GaF3(01-12) with one added GaF3 unit, reaction Ga(C2H5)* + F* + C2H6(g) → Ga(C2H5)2* + HF(g) at the added Ga atom (originally bonded to 6 F), 2.01 nm² cell by RPBE//r²SCAN+rVV10 (remark: not checked against measurements) -> reaction energy of the ligand's uptake 0.87 eV
reaction W((CH3)3CN)2(N(CH3)2)2(g) + 2 (CH3)2NNH2(g) → W(s) + 4 HN(CH3)2(g) + 3 CH3NCH2(g) + CH3CN(g) by ωB97M(2) with measured sublimation enthalpies (remark: the same calculation in ωB97M-V missed its lab check) -> change in enthalpy on reaction, ΔH, at 298 K 3.27 eV
clean Ge(001)-2×1, band of the rock of AsH2 bonded to Ge (one mode per cell) at the reacting site after the step AsH3(g) → AsH2* + H* (at the two atoms of one dimer (bare Ge and bare Ge)), 2.6 nm² cell by GGA-PBEsol (remark: the product may have lower forms) -> ω_harm 586 cm-1
2H-WSe2 (P63/mmc) containing 2.0×10²¹ cm⁻³ substitutional Cl_Se defects (6.25% of Se sites), bulk layered crystal, periodic array of neutral dopants, at the undoped r2SCAN+rVV10 lattice, no spin-orbit coupling by TASK on r²SCAN+rVV10 geometries (remark: the same calculation in HSE06 missed its lab check) -> calculated doping-induced band gap change between the host-like band edges -0.037 eV
adsorbed SiH3SiHSiH3 on NiSi(111) (mixed Ni/Si termination, Cl precoverage 6.9 nm⁻²), 1.16 nm² cell by r²SCAN+rVV10//rev-vdW-DF2 (remark: the same calculation in rev-vdW-DF2 missed its lab check on clean surfaces) -> ΔE_f [SiH4(g)/H2(g) reference] -0.56 eV, change in adsorption energy relative to the clean surface (positive = weaker binding) 0.67 eV
amorphous In-Zn oxide (In:Zn = 2:1), Zn atom (bonded to 5 O; 3.39 Å from the defect) at an O vacancy holding one H (charge +1; as H on metal; the missing O was bonded to 3 In; nearest metals In at 2.0 Å, In at 2.3 Å, In at 2.4 Å, In at 3.1 Å and In at 3.2 Å) by r²SCAN (remark: not checked against measurements; a learned potential made the glass; the structure isn't a minimum in HSE06; without the cell's charged background, about 0.2 eV higher per unit of positive charge; with the core hole its sign may differ) -> ΔE_B(Zn 1s, initial state) with respect to the pristine-film Zn average 0.28 eV, initial-state zinc 1s core-electron binding energy minus that of the same atom without the defect 0.19 eV
ordered Sc0.125Al0.875N in Cm, Pd_Sc defect, an ordered alloy by r²SCAN with HSE06 band edges (remark: such peaks were too low in GaN) -> luminescence peak if a centre of charge -1 captures a hole radiatively 2.51 eV
diffusion of the pair of substitutional P and a vacancy on Si sites along the coincidence interface of tetragonal MoSi2(110) with N-terminated TiN(111), matched at 4:9 surface cells, rotated by 0.1°, TiN strained by 0.9% and 0.6% by GGA-PBEsol (remark: the same calculation in r2SCAN missed its lab check; an idealized interface) -> defect formation energy at the boundary minus that of the same defect in bulk MoSi2 -0.93 eV
rutile SnO2, Mn_Sn defect, charge +1, spin 2, about C2v symmetry, nucleus: Sn with 6 O at 2.05 to 2.11 Å, 3.7 Å from the atom with the most spin, mean of 4 alike by r²SCAN on HSE06 geometries -> Voronoi spin population of the atom 0.001 electrons
non-crystalline In–Ga–Zn oxide with [In]:[Ga]:[Zn] = 2:1:2, Zn atom (bonded to 4 O at 1.88 to 2.03 Å), defect-free, quenched sample 7 by r²SCAN with semicore states (remark: such values missed their lab check; a learned potential made the glass) -> ⁶⁷Zn quadrupolar coupling constant C_Q 18.7 MHz
Ti2N in P42/mnm, Br trapped at a vacancy of Ti, Br next to 4 N and 5 Ti, including the vacancy's formation, Br taken from HBr with release of H2, removed Ti referred to the pure element by r²SCAN+rVV10 on rescaled r²SCAN geometries (remark: not checked against measurements) -> solution energy without ZPE correction 4.60 eV, E_sol incl. r2SCAN ZPE 4.61 eV
O3 on Ru(0001) + 3.1 Me-amd/nm² precoverage, 1.59 nm² cell, Me-amd: N,N'-dimethylacetamidinate by rev-vdW-DF2 (remark: includes a transfer of charge that depends on the cell, and is probably overstated; an adsorbed state may be short-lived; only a state on top of the layer, and a chemisorbed one may have been missed; it may split as it lands) -> net charge of the adsorbed species by Bader analysis -0.79 e, Δφ on adsorption 1.19 eV, harmonic ν_max of the adsorbate 983 cm-1
(110)-oriented InP with a clean surface, etch step *InCl + Cl2(g) → *InCl-Cl + Cl (on 1 P), where Cl is shared with In (Cl2 splitting its Cl-Cl bond; once the site has reacted with 1 Cl2), 1.47 nm² cell by HSE06-D3(BJ)//r²SCAN+rVV10 (remark: not checked against measurements; a barrierless path may exist; a higher saddle may lie on the way; a lower path may exist; the saddle covers only a later part of the step; the saddle covers only part of the step) -> reverse barrier 0.01 eV
HfZrO4 in Pc, Si on Hf's site next to Ta on Hf's site, polar orthorhombic phase, Hf and Zr in alternate (001) planes, charge 0, spin 1/2, about C1 symmetry, nucleus: Ta with 7 O at 1.95 to 2.39 Å, part of the defect and with the most spin by r²SCAN on HSE06 geometries (remark: this charge is never the stable one) -> Voronoi spin population of the atom 0.623 electrons
gas-phase abstraction Ru(PhEt)(chd) + F → Ru(cyclo[C(CH2CH2)CHCHCHCHCH])(chd) + HF, PhEt: ethylbenzene, chd: 1,3-cyclohexadiene by PBE0-D3(BJ)//ωB97X-D3(BJ) (remark: the same calculation in ωB97M-V missed its lab check on activation energies) -> enthalpy of activation at 298 K (doublet pathway, from separated reactants) -100.8 kJ/mol
Ga2O3 (amorphous), Ga atom (neighbours O at 1.82, 1.85, 1.88 and 1.97 Å; nearest metal Ga at 2.82 Å; 2.32 Å from the defect) at an O vacancy (charge +2; the missing O was bonded to 4 Ga; nearest metals Ga at 2.1 Å, Ga at 2.1 Å, Ga at 2.3 Å, Ga at 2.4 Å and Ga at 3.1 Å) by r²SCAN (remark: such values missed their lab check; a learned potential made the glass) -> ⁷¹Ga NMR quadrupolar coupling parameter C_Q 40.2 MHz, electric-field-gradient (EFG) asymmetry η 0.55